Compound, Symmetry, System, Functional, Remark, Result
Fe₂AlSi₂, P-3m1, -, HSE06, -, density of states within about 0.2 eV of the Fermi level 0.644 states/eV per atom
NbW₄Mo, P3m1, -, HISS, doubtful, density of states within about 0.2 eV of the Fermi level 0.297 states/eV per atom
VMnGa, I4mm, keeping the VMnAl lattice, PBEsol, -, density of states within about 0.2 eV of the Fermi level 1.058 states/eV per atom; mean Fermi velocity 2.056 10⁵ m/s
CuSn₂, C2/m, keeping the AgSn₂ lattice, r²SCAN, -, density of states within about 0.2 eV of the Fermi level 0.399 states/eV per atom
Y₂Cu₃Si, R-3m, -, LDA, -, density of states within about 0.2 eV of the Fermi level 0.550 states/eV per atom
MAX-phase Zr₂InN, -, +0.75% biaxial strain parallel to (0001), PBEsol, -, "density of states within about 0.2 eV of the Fermi level 0.422 states/eV per atom; energy relative to the unstrained cell 1.388 meV/atom; mean in-plane stress, positive in tension 1.694 GPa"
ZrTaW₂Ge₂, P4mm, -, HSE06, -, density of states within about 0.2 eV of the Fermi level 0.492 states/eV per atom
SnSiP2, I-42d, on the lattice of ZnSiP2, vdW-DF2, -, density of states within about 0.2 eV of the Fermi level 0.477 states/eV per atom
In2AsN, P4/mmm, at 4 GPa, HSE06, -, density of states within about 0.2 eV of the Fermi level 0.283 states/eV per atom; mean Fermi velocity 5.942 10⁵ m/s
IrRhZnSn, F-43m, -, AM05, -, density of states within about 0.2 eV of the Fermi level 0.542 states/eV per atom; mean Fermi velocity 3.976 10⁵ m/s
CaLiBi, I4/mmm, keeping the CaMgBi lattice, r²SCAN, -, density of states within about 0.2 eV of the Fermi level 0.187 states/eV per atom
CaCo2SiPb, I4mm, -, HISS, -, density of states within about 0.2 eV of the Fermi level 0.199 states/eV per atom
Au₃SF₂, Immm, uniaxial [100] strain of +1.6%, vdW-DF2, -, "density of states within about 0.2 eV of the Fermi level 0.293 states/eV per atom; energy relative to the unstrained cell 0.625 meV/atom; uniaxial stress, positive in tension 0.611 GPa"
Pd4AuSn, C2/m, +1.5% uniaxial strain along [001], SOGGA, -, "density of states within about 0.2 eV of the Fermi level 0.423 states/eV per atom; energy relative to the unstrained cell 1.390 meV/atom; uniaxial stress, positive in tension 1.770 GPa"
Ta3WCo2, Fmm2, +1.5% biaxial strain in the (001) plane, OFR2, -, "density of states within about 0.2 eV of the Fermi level 0.827 states/eV per atom; energy relative to the unstrained cell 6.480 meV/atom; mean in-plane stress, positive in tension 5.014 GPa"
Y₂S, P6₃mc, keeping the Sc₂S lattice, r²SCAN+SOC, -, density of states within about 0.2 eV of the Fermi level 0.544 states/eV per atom